DFT results

* monoclinic hafnium oxide [P2₁/c], Sc–C complex (Sc_Hf–C_O), charge 0, spin 1/2, on the O site with 3 Hf at a mean 2.08 Å, about C1 symmetry, nucleus: Sc with 6 O at 2.11 to 2.22 Å and 1 C at 2.29 Å, part of the defect, 2.29 Å from the atom with the most spin: r2SCAN on HSE06 geometries (remark: transition-metal guests' couplings missed their lab check) scandium-45 isotropic hyperfine constant 8.21 MHz, b(⁴⁵Sc) (where A_∥ = a + 2b) 3.09 MHz
* wurtzite GaN [P63mc], Cd on Ga's site next to Sc on Ga's site, charge 0, spin 1/2, about Cs symmetry, nucleus: Sc with 4 N at 2.04 to 2.07 Å, part of the defect, 5.2 Å from the atom with the most spin: HSE06 (remark: transition-metal guests' couplings missed their lab check) scandium-45 isotropic hyperfine constant 6.72 MHz, b(⁴⁵Sc) (where A_∥ = a + 2b) 1.90 MHz
* 2H-aluminum nitride, N–Sc complex (Nᵢ–Sc_Al), charge +2, spin 1/2, about Cs symmetry, nucleus: Sc with 6 N at 2.00 to 2.34 Å, part of the defect, 2.33 Å from the atom with the most spin: r2SCAN on HSE06 geometries (remark: transition-metal guests' couplings missed their lab check) scandium-45 isotropic hyperfine constant -14.7 MHz, b(⁴⁵Sc) (where A_∥ = a + 2b) 1.21 MHz